WMo2S6 (Cm); vdW-DF-cx; calculated max. energy gap near EF: 0.802 eV; calculated energy gap between occupied and unoccupied states: 0.802 eV
VSnSSe₃ (Cm, #8), nanosheet, 1 layer; PBE+D3(BJ); E_form: -0.4 eV/atom
Mg₂SnSiN₄ (I4̄, #82), (100)-oriented surface, 4.7 Å film; DFT-PBEsol; E_surf: 1.6 J/m2
WSBr (F4̄3m, #216), (001)-oriented surface, 15.1 Å film; DFT (LDA); electron affinity χ: 4.4 eV
Ba₂Pd₇Hg₃O₁₄ (C2/m, #12); PW91; electronic DOS in a window of about ±0.4 eV centered on the Fermi energy: 0.178 states/eV per atom
Bi2Sb2S3Te3, sheet; DFT-PBE (remark: doubtful); electron affinity χ: 5.1 eV
ScAlN₂ (P4/mmm, #123), neutral V_{N} center (next to 2 Al and 4 Sc), 32-atom cell, from the pure elements; DFT-PBEsol; defect formation enthalpy ΔHf: 3.7 eV
NbSeTe (P3̄m1, #164), nanosheet, 1 layer; rev-vdW-DF2; electronic DOS in a window of about ±0.2 eV centered on the Fermi energy: 1.020 states/eV per atom